[r²SCAN] V2Mo4Ga3C3 (#15): electric field gradient Vzz at V = 1.16 ×10²¹ V/m², EFG asymmetry parameter η at the V site = 0.08, magnitude of the V quadrupole coupling constant = 1.46 MHz, highest nuclear quadrupole resonance frequency of vanadium = 0.313 MHz
[r²SCAN] G-phase Zr6Ni7Al16: intensity reflection coefficient at 450 nm = 54 %, intensity reflection coefficient at 550 nm = 56 %, intensity reflection coefficient at 633 nm = 56 %, intensity reflection coefficient at 650 nm = 56 %
[r²SCAN+rVV10] K2Pu2ZrSe6 (#12): electron effective mass along b = 2.5 m_0, electron effective mass along a = 5.6 m_0
[r²SCAN] Ba3Pd4In2 (C2/m): ε1 at 633 nm = -2.0, Im(ε) at 633 nm = 12
[r²SCAN] VRuIr2 (P4/mmm): L* = 86, a* (CIELAB colour) = -1, color parameter b* = -3, CIELAB chroma = 3
[r²SCAN] Th3Ni4Si4 (#71): avg. Im ε_inter for λ from 800 to 2500 nm = 32
[r²SCAN+rVV10] C8H16CuN8Ni (#2): avg. spin mag. moment per Cu (own + induced) = 1 μB
[r²SCAN] Hf4CO (#14): ρλ figure of merit along the worst transport axis = 36.6 ×10⁻¹⁶ Ω m²
[r²SCAN+rVV10] Ca4Pt3Bi8 (#115): intensity reflection coefficient at 450 nm = 46 %, intensity reflection coefficient at 550 nm = 66 %, intensity reflection coefficient at 633 nm = 73 %, intensity reflection coefficient at 650 nm = 74 %
[r²SCAN+U] Tl2MnPuCl8 (#2): electric field gradient Vzz at Tl = 5.07 ×10²¹ V/m², EFG asymmetry parameter η at the Tl site = 0.81, electric field gradient Vzz at Mn = -6.06 ×10²¹ V/m², EFG asymmetry parameter η at the Mn site = 0.38, magnitude of the Mn quadrupole coupling constant = 48.4 MHz, highest nuclear quadrupole resonance frequency of manganese = 14.1 MHz
[r²SCAN] SrPtIrO6 (#149): elastic stiffness constant C11 = 205 GPa, elastic stiffness constant C12 = 116 GPa, elastic stiffness constant C13 = 69.8 GPa, elastic stiffness constant C33 = 104 GPa, elastic stiffness constant C44 = 42.2 GPa, elastic stiffness constant C15 = -11.7 GPa
[r²SCAN] Li2BiPaO6 (#148): splitting of the top two valence bands = 0.38 eV